At the WC level, the (100) WTaN<sub>2</sub> surface (space group Pmn2<sub>1</sub>) (film 7.6 angstroms in thickness) shows a density of states within about 0.2 eV of the Fermi energy of 0.395 states/eV per atom. According to LDA, the (100) palladium diselenide surface (space group Pa-3) (film 6.2 angstroms in thickness) has a density of states within about 0.2 eV of the Fermi energy of 0.246 states/eV per atom. According to PBE, the (11-20) Al<sub>2</sub>AgNi surface (space group R-3m) (film 8.4 angstroms in thickness) has a density of states within about 0.2 eV of the Fermi energy of 0.520 states/eV per atom. At the LDA (VWN) level, a (001) slab of gold (ca. 12 Å thick, outermost gold exchanged for tantalum) shows a density of states within about 0.2 eV of the Fermi energy of 1.237 states/eV per atom. At the WC level, HfZrSi2 (space group P21/m) shows a density of states within about 0.2 eV of the Fermi energy of 0.253 states/eV per atom. According to LDA, a sheet of PtSeTe (space group P3m1) (3 layers) has a density of states within about 0.2 eV of the Fermi energy of 0.287 states/eV per atom. According to RPBE, the (111) alpha-tungsten surface (film 4.6 angstroms in thickness) (remark: doubtful) has a density of states within about 0.2 eV of the Fermi energy of 0.601 states/eV per atom. According to r²SCAN+SOC, a (10-10) slab of tantalum nitride (ca. 7 Å thick, outermost tantalum exchanged for niobium) has a density of states within about 0.2 eV of the Fermi energy of 0.406 states/eV per atom. According to PBEsol, the (001) Fe<sub>2</sub>MoB<sub>4</sub> surface (space group Immm) (film 18.7 angstroms in thickness) has a density of states within about 0.2 eV of the Fermi energy of 0.508 states/eV per atom, a spin polarization near the Fermi level of -53.91 % and a maximum local spin moment of 1.527 μB. According to PBEsol, the (10-10) hexagonal Laves phase zirconium dialuminide surface (film 13.7 angstroms in thickness) has a density of states within about 0.2 eV of the Fermi energy of 0.502 states/eV per atom. According to r2SCAN, the (111) facet of auricupride (AuCu<sub>3</sub>) (film 4.3 angstroms in thickness) (remark: doubtful: the k-mesh, or the interpolation on it, may be too coarse) has a density of states within about 0.2 eV of the Fermi energy of 0.299 states/eV per atom. At the WC level, the (001) rock salt hafnium carbide surface (film 4.7 angstroms in thickness) shows a density of states within about 0.2 eV of the Fermi energy of 0.130 states/eV per atom. At the PBE level, the (110) TeSe surface (space group P4/mmm) (film 11.6 angstroms in thickness) shows a density of states within about 0.2 eV of the Fermi energy of 0.557 states/eV per atom. According to BLYP, the (11-20) TaTiCN surface (space group R3m) (film 6.1 angstroms in thickness) has a density of states within about 0.2 eV of the Fermi energy of 0.445 states/eV per atom. According to vdW-DF2, a (100) slab of titanium monosilicide (film thickness ~10 Å) has a density of states within about 0.2 eV of the Fermi energy of 0.579 states/eV per atom. According to PBE, the (001) W<sub>2</sub>VSi<sub>6</sub> surface (space group Immm) (film 19.0 angstroms in thickness) has a density of states within about 0.2 eV of the Fermi energy of 0.435 states/eV per atom. At the WC level, the (0001) surface of alpha-Zr (space group P63/mmc) (12.8 Å film) shows a density of states within about 0.2 eV of the Fermi energy of 1.246 states/eV per atom. According to LDA, a sheet of Pb2Sn2S3Se3 (space group C2/m) (2 layers) (remark: doubtful: the average over energy may be far from the value at the Fermi level itself, and can even change the other way) has a density of states within about 0.2 eV of the Fermi energy of 0.521 states/eV per atom. At the PBE level, the (10-10) PdCo surface (space group R-3m) (film 3.9 angstroms in thickness) shows a density of states within about 0.2 eV of the Fermi energy of 1.314 states/eV per atom, a spin polarization near the Fermi level of -76.55 % and a maximum local spin moment of 2.073 μB. According to LDA, the (110) surface of Ir4Pt (space group I4/m) (8.6 Å film) has a density of states within about 0.2 eV of the Fermi energy of 1.181 states/eV per atom. According to PBE, the (001) surface of Pd2SiGe (space group P21) (5.4 Å film) (remark: doubtful) has a density of states within about 0.2 eV of the Fermi energy of 0.264 states/eV per atom. According to r2SCAN, the (110) anatase iridium oxide surface (space group I4<sub>1</sub>/amd) (film 6.8 angstroms in thickness) has a density of states within about 0.2 eV of the Fermi energy of 0.621 states/eV per atom. According to PW91, the (110) AlCu<sub>2</sub>Ti surface (space group P4mm) (film 10.3 angstroms in thickness) has a density of states within about 0.2 eV of the Fermi energy of 0.768 states/eV per atom. At the PBEsol level, the (11-20) surface of ZrTiNbN3 (space group P3m1) (9.3 Å film) shows a density of states within about 0.2 eV of the Fermi energy of 0.448 states/eV per atom.